Simulation summary

r²SCAN+rVV10 run on Tl2ScInI6 (R3) finished: Bader volume averaged over Tl sites = 35.7 Å^3, Bader volume averaged over Sc sites = 11.5 Å^3, Bader volume averaged over In sites = 30.3 Å^3, Bader volume averaged over I sites = 50.4 Å^3
r²SCAN+rVV10 run on Tl3PS4 (Pnma) finished: 6s orbital population per Tl atom (occupied states) = 1.9, VBM-referenced center of mass of the occupied Tl 6s partial DOS = -4.03 eV, 6p orbital population per Tl atom (occupied states) = 0.9, 3p orbital population per P atom (occupied states) = 2.8, 3p orbital population per S atom (occupied states) = 4.5, VBM-referenced center of mass of the occupied S 3p partial DOS = -2.40 eV
r²SCAN+rVV10 run on C24H24N4O4Si (P-1) finished: average net Bader charge per N atom = -1.59 e, average net Bader charge per H atom = 0.06 e, average net Bader charge per Si atom = 3.30 e, average net Bader charge per C atom = 0.29 e, average net Bader charge per O atom = -1.31 e
DFT-r2SCAN run on YIrAl4Ge2 (R-3m) finished: unscreened Drude ħω_p = 3.75 eV, minimum unscreened ħω_p over polarizations = 2.96 eV, lowest volume plasmon energy E_p = 16.59 eV, opaque-surface solar absorptance α_sol = 49 %, luminous transmittance of a 10 nm thick film = 18 %, energy width ΔE of the hyperbolic window = 0.00 eV
r²SCAN+rVV10 run on La4GaSbN (Cmcm) finished: magnitude of the Sb quadrupole coupling constant = 123 MHz, highest pure quadrupole resonance frequency of antimony = 36.2 MHz, principal component of the electric field gradient at the nitrogen site = 3.86 ×10²¹ V/m², EFG asymmetry (N) = 0.04, magnitude of the N quadrupole coupling constant = 1.91 MHz, highest pure quadrupole resonance frequency of nitrogen = 1.45 MHz
r²SCAN+U run on LiMnVF6 (P321) finished: bulk modulus = 84 GPa
DFT-r2SCAN run on RuAgZn (P4/nmm) finished: Ru–Ru nearest-neighbor distance = 2.56 Å, d_NN(Ru–Zn) = 2.67 Å, d_NN(Ag–Zn) = 2.79 Å
DFT-r2SCAN run on Zr6Zn2In (Immm) finished: orbital-resolved DOS at E_F for Zr 4d (eV⁻¹ per Zr atom) = 1.10, orbital-resolved DOS at E_F for Zn 3d (eV⁻¹ per Zn atom) = 0.027, orbital-resolved DOS at E_F for In 5s (eV⁻¹ per In atom) = 0.014, orbital-resolved DOS at E_F for In 5p (eV⁻¹ per In atom) = 0.23